{"formula": "Ag2CuAl3", "sg": "Pm", "xc": "DFT-PBEsol", "DOS within ~0.2 eV of E_F [states/eV per atom]": 0.328, "direction-averaged Drude plasma frequency [eV]": 6.341, "directionally averaged resistivity–mean free path product [10⁻¹⁶ Ω m²]": 11.33}
{"formula": "SrPdZnAl2", "sg": "I4mm", "xc": "optB88-vdW", "DOS within ~0.2 eV of E_F [states/eV per atom]": 0.532}
{"formula": "Ag2 Cd1 Pb1 S2 Se2", "sg": "Fmm2", "case": "under +2.4% shear between [100] and [010]", "xc": "DFT (LDA)", "DOS within ~0.2 eV of E_F [states/eV per atom]": 0.284, "strain energy per atom [meV atom⁻¹]": 0.241, "shear stress component [GPa]": 0.130}
{"formula": "TiTaNi2Al4", "sg": "Pmm2", "case": "-3% uniaxial strain along [001]", "xc": "DFT-PBEsol", "DOS within ~0.2 eV of E_F [states/eV per atom]": 0.812, "strain energy per atom [meV atom⁻¹]": 7.882, "uniaxial tensile stress (negative in compression) [GPa]": -5.368}